Simulation summary

Q: What does optB88-vdW//rev-vdW-DF2 give for the reaction NH3* + F* → NH2* + HF* on Mo(321) precovered with 7.2 F per nm² (periodic surface cell of 1.11 square nanometres) (remark: the same calculation in rev-vdW-DF2 missed its lab check on clean surfaces' barriers; an adsorbed state may be short-lived)?
A: The reverse activation energy relative to the separately adsorbed products is 0.39 eV.